Computed values

HSE06 predicts that SrLiAs (Pnma, no. 62) has a theoretical bandgap energy of 1.7 eV.
r2SCAN, from the Fermi surface gives Al₅GaV₂ (P4/mmm, no. 123) an average plasma frequency of 1.30 eV.
r2SCAN gives ScZr3Ni2 (Cmmm) a formation energy of -0.3 eV atom⁻¹.
r2SCAN+rVV10 predicts that AlLiCs₂Cl₆ (Fm3̄m, no. 225) has a density ρ of 3.41 g/cc, an E_hull (compound itself excluded from the hull) of 29 meV/atom and a cohesion energy of 3.65 eV atom⁻¹.
r2SCAN predicts that ThCr2Si2-type Pd₂BaAs₂ (I4/mmm, no. 139) has an intermediate-to-maximum principal plasma frequency ratio of 0.78 and an a* − b* of -11.
r2SCAN+rVV10 gives Pt₂PdIr₂Li₅ (Amm2, no. 38) a transport spin polarization (negative if minority spins dominate) of 0.0 %, a root mean square Fermi velocity of 5.86 10⁵ m/s, a minimum plasma frequency over all directions of 0.97 eV, a ρλ figure of merit of 13.1 10⁻¹⁶ Ω m², a ρ × λ (best axis) of 8.2 10⁻¹⁶ Ω m² and a worst-axis ρλ product of 196.1 10⁻¹⁶ Ω m².
r2SCAN predicts that Ti₂PoO₆ (P3̄1m, no. 162) has a magnetization M of 0.0 Bohr magnetons per atom.
r2SCAN predicts that Sr₂NaSbO (P4/mmm, no. 123) has an average effective mass of the heavier carrier of 0.22 m₀.
PBEsol predicts that Au2Zn2Sb (I4/mmm) has a density ρ of 11.73 g/cc and a density of states at the Fermi level of 0.35 per eV per atom.
r2SCAN gives ZnPtSi (F4̄3m, no. 216) a formation energy of -0.5 eV atom⁻¹.
HSE06 predicts that In₂O₅C (Pnma, no. 62) has a formation energy of -1.5 eV atom⁻¹.
r2SCAN+D4 predicts that Cd₂SeCl₂ (I4̄m2, no. 119) has a density ρ of 4.49 g/cc.
PBEsol predicts that CuMgGe (P4/nmm, no. 129) (wavelength: 300, thickness: 10) has a plasma energy (minimum over polarisation directions) of 4.99 eV, an intermediate-to-maximum principal plasma frequency ratio of 1, a photon-energy span of the optically clear window above the lowest-lying plasmon mode of 0.00 eV, a reflectance (300 nm) of 63 %, a plasmonic FOM (−Re ε/Im ε) at 300 nm of 0.76 and a L* of 67.
PBE gives ReMo₂Ta₅ (P4/mmm, no. 123) a magnetization M of 0.0 Bohr magnetons per atom.
a fit to the RPA's screening (on r2SCAN's bands) predicts that cinnabar (mercury sulfide) (P3₁21, no. 152) has an inverse screening radius of 1.27 Å⁻¹.
r2SCAN predicts that Cu₂MgY₂ (P4/mbm, no. 127) has a magnetization M of 0.0 Bohr magnetons per atom.
PBEsol, of the electrons alone, at long wavelengths gives scandium(III) selenide (R3̄, no. 148) a refractive index of 3.216 and a birefringence Δn of 0.110.
r2SCAN+rVV10 gives Pd₂CaI₆ (C2/m, no. 12) a formation energy of -0.7 eV atom⁻¹.
r2SCAN+rVV10 gives Mg4ReN5 (I4/m) a magnetization M of 0.0 Bohr magnetons per atom.
r2SCAN gives NbNaTeS (P6₃mc, no. 186) a density ρ of 5.34 g/cc and a cohesion energy of 4.23 eV atom⁻¹.
r2SCAN+rVV10 predicts that Bi₂IrCoHf₂ (I4̄2d, no. 122) has a V/N of 21 Å³/atom.
r2SCAN+rVV10 gives double perovskite InNaCs₂Br₆ a V/N of 34 Å³/atom.
r2SCAN, for the best-conducting or the mean polarisation gives CuSeS (P213) an energy of the lowest-lying plasmon mode for the most conducting or the mean polarization of 1.72 eV.
HSE06 predicts that AlMgRbF₆ (Imma, no. 74) has a theoretical min. direct gap of 9.18 eV.